With HSE06 ΔSCF on r2SCAN+rVV10 geometries, we obtain for a C atom (in a molecule with no bond to the surface; bonded to 3 H and C; one of 3 alike) of intact adsorbed (2,4-dimethylpentadienyl)(ethylcyclopentadienyl)ruthenium on α-cristobalite SiO2(101) slab with single (Q3) silanols at a coverage of 4.9 nm⁻² (coverage 0.61 per nm²) (remark: its lab check passed, but had no case like this) a core-level C 1s binding energy (from the vacuum level of the adsorbate-free surface, calibrated to one measured line) of 290.24 eV.